Calculated properties

Calculations on C substituting for B (6-fold site) in IrB3 [P63/mmc] (1 in 54) with HSE06 yield a substitutional energy of 2.5 eV.
With MS-B86bl, we obtain for Zn substituting for Au (next to 3 Au and 4 In) in Au3In4Bi3 [P3m1] (1 in 9) (remark: doubtful: it includes the strain energy of another functional's geometry) a substitutional energy of 0.2 eV.
Calculations on Ti at the Zr position in MgSc$_2$Zr [P4/mmm, tetragonal] (substituted fraction x = 1/8) with r2SCAN+SOC (remark: doubtful: it includes the strain energy of another functional's geometry) yield a substitutional energy of 0.3 eV.
With r2SCAN, we obtain for Se substituting for S (5-fold site) in SnGe3S2Te2 [Pm] (1 in 8) a substitutional energy of 0.0 eV.
Calculations on Y substituting for Pd in pyrite-type PdN2 [Pa-3] (1 in 8) with HSE06 (remark: doubtful: it includes the strain energy of another functional's geometry) yield a substitutional energy of -3.2 eV.
With PBEsol, we obtain for Ca at the Y position (next to 6 Ag and 4 Au) in Y$_2$AuAg$_3$ [P4mm, tetragonal] (substituted fraction x = 1/8) a substitutional energy of 0.5 eV.
Calculations on Ni at the Rh position in YRhAl$_4$Ge$_2$ [R$\bar{3}$m, rhombohedral] (substituted fraction x = 1/4) with r2SCAN (remark: doubtful) yield a substitutional energy of 0.9 eV.
Calculations on Al at the Ge position in kesterite-type Cu$_2$ZnGeTe$_4$ (substituted fraction x = 1/5) with r2SCAN+D3(BJ)-ATM (remark: doubtful) yield a substitutional energy of -1.3 eV.
With PBEsol, we obtain for Ta at the Ti position (site 1 of 3) in Ti$_5$Ge [C2/m, monoclinic] (substituted fraction x = 1/30) a substitutional energy of 0.6 eV.
With LDA, we obtain for N at the S position (next to 1 Mg and 3 Ti) in Mg$_2$ScTi$_3$S$_8$ [R$\bar{3}$m, rhombohedral] (substituted fraction x = 1/16) (remark: doubtful: it includes the strain energy of another functional's geometry) a substitutional energy of 0.1 eV.
With r2SCAN+rVV10, we obtain for As at the O position in layered LiNbO$_2$ (substituted fraction x = 1/16) a substitutional energy of 7.5 eV.
Calculations on Si at the Ge position in Na$_2$Ga$_2$GeS$_6$ [Fdd2, orthorhombic] (substituted fraction x = 1/4) with r2SCAN yield a substitutional energy of -1.1 eV.
Calculations on S at the P position in In$_6$PAs$_2$Sb$_3$ [P3m1, trigonal] (substituted fraction x = 1/4) with HSE06 (remark: doubtful: it includes the strain energy of another functional's geometry) yield a substitutional energy of -0.2 eV.
Calculations on Sc at the Ba position (site 2 of 2) in Ba$_2$ZnO$_3$ [C2/c, monoclinic] (substituted fraction x = 1/8) with r2SCAN-L (remark: doubtful: it includes the strain energy of another functional's geometry) yield a substitutional energy of 0.6 eV.
Calculations on S substituting for Se (next to 6 Ge) in Sn2Ge5Se2Te5 [Cm] (1 in 6) with PET-OMat-S (machine-learned potential) yield a substitutional energy of 0.1 eV.
Calculations on Cl at the Te position (site 2 of 3) in HgZn$_5$Se$_3$Te$_3$ [Cm, monoclinic] (substituted fraction x = 1/9) with SevenNet-l3i5 (machine-learned potential) yield a substitutional energy of -0.5 eV.